{"formula": "Co-Pt-Ni compound Co4Pt5Ni", "sg": "No. 123", "case": "(110) face, 7.5 Å film", "xc": "MACE-MPA-0 (machine-learned potential)", "surface energy σ [J/m²]": 2.05}